Calculations on triclinic Sn8In6S19 in P1 with hybrid DFT (HSE06) yield a calculated bandgap energy of 0.96 eV.

Calculations on orthorhombic FrZnCmS3 in Cmcm with hybrid DFT (HSE06) yield a calculated bandgap energy of 3.59 eV.

With hybrid DFT (HSE06), we obtain for AgSb2S4 in C2/c a calculated bandgap energy of 0.00 eV.

Calculations on orthorhombic Pt6Ni5Fe in Immm with DFT (r2SCAN) yield a calculated bandgap energy of 0.00 eV.

Calculations on trigonal CrInRbBr6 in P312 with hybrid DFT (HSE06) yield a calculated bandgap energy of 0.92 eV.

With hybrid DFT (HSE06), we obtain for tetragonal MoScBa2O6 in P4_2/mnm a calculated bandgap energy of 1.05 eV.

With hybrid DFT (HSE06), we obtain for Ba2BiCmO6 in P21/c a calculated bandgap energy of 2.20 eV.

With hybrid DFT (HSE06), we obtain for monoclinic IrNd3O7 in Pm (remark: 4f levels left out) a calculated bandgap energy of 1.37 eV.

Calculations on triclinic C12H8Br2N4Ni in P-1 with hybrid DFT (HSE06) yield a calculated bandgap energy of 2.88 eV.

With hybrid DFT (HSE06), we obtain for monoclinic Ni8Ge2Si in C2/m a calculated bandgap energy of 0.00 eV.

With hybrid DFT (HSE06), we obtain for trigonal VMnAsO6 in P-31c a calculated bandgap energy of 1.26 eV.

With hybrid DFT (HSE06), we obtain for Sr2LuIrO6 in P21/c a calculated bandgap energy of 0.81 eV.